formula  space group  case  functional  remark  result  observed
In3Al2BP3Sb3  P31m  -  HSE06@PBE  -  theoretical band gap 1.0 eV  -
ordered Sn0.5Ge0.5O2 (100) surface  Cmmm  thickness t = 12.9 Å  PBEsol  -  surface energy γ 1.2 J/m^2  -
rock-salt ZnO (001) surface  -  thickness t = 8.5 Å  PBE  -  E_vac − E_CBM 4.6 eV  ZnO (phase not stated): electron affinity 4.1 eV (from conduction band level relative to vacuum)
Ga2PSb  P3m1  Te substituting for Sb, 1 in 9  LDA  doubtful  average DOS within approximately ±0.4 eV of the Fermi level 0.121 states/eV per atom  -
SnZnSe2  R3m  -  PBE+D3(BJ)  -  direction-averaged hole mass mh (harmonic mean) 0.346 m0  -
ScAlN2  Cm  Sr substituting for Sc (site 2 of 3), 8.33% Sr  PBE  -  net spin magnetization integrated over the cell 0.999 Bohr magnetons; largest atomic spin magnetic moment 0.367 Bohr magnetons  -
RuNiAgAl2  I4mm  -  r2SCAN  -  average DOS within approximately ±0.4 eV of the Fermi level 0.478 states/eV per atom  -
MgCd2ZnS4  Pm  neutral S vacancy (next to 1 Cd, 1 Mg and 2 Zn), under -1.2% of biaxial strain in the (001) plane ({10-10} on the underlying hexagonal axes), 32-atom cell  PBEsol  -  average outward movement of the atoms coordinating the defect site -0.177 angstrom; maximum host-atom displacement 0.944 angstrom  -
K8Sn3SiO12  Pm  -  LDA  -  V/N 16 Å3/atom  -
Pt3Au2Cu  -  (100) slab, thickness t ≈ 9 Å (ordered-cell indices), Ni substitution at the outermost Au sites  PBEsol  -  WF 5.0 eV  -
CsRbClI  Cmm2  -  PBEsol  -  V/N 37 Å3/atom  -
HfTi2GeO8  C222  neutral vacancy on the O sublattice (next to 1 Hf and 2 Ti), vs. pure elements, 36 atoms/cell  PBE  doubtful: it includes the strain energy of another functional's geometry  defect formation energy 5.3 eV  -
InAlO3  R3c  -  RPBE+D3  doubtful  direction-averaged hole mass mh (harmonic mean) 2.712 m0  -
WSSe  P-3m1  ultrathin sheet, 2 layers thick  LDA  -  ionisation energy 4.7 eV  -
K2TaNbO6  P4/mmm  neutral vacancy on the Ta sublattice, 40-atom supercell  PBEsol  doubtful: the moment doesn't fit the electron count, so bands are partly filled on this k-mesh  theoretical widest band gap in the vicinity of the Fermi level 1.178 eV; theoretical energy separation between the highest filled and lowest empty states 0.000 eV  undoped KTa0.5Nb0.5O3 (alloy): band gap 3.6 eV
3R-Ta2CS2  -  P substitutional on S, 1 of 14 replaced  LDA  doubtful: it includes the strain energy of another functional's geometry  energy of substitution 1.9 eV  -